DFT results

- C adatom on Ir(100): rev-vdW-DF2 (remark: this method missed its lab check) reaction energy of formation from gaseous CH4 and gaseous H2 0.90 eV